First-principles data

Zr4Ir3 (#166) by DFT-r2SCAN => reflectance at a wavelength of 450 nm 40 %, reflectance at a wavelength of 550 nm 48 %, reflectance at a wavelength of 633 nm 52 %, reflectance at a wavelength of 650 nm 52 %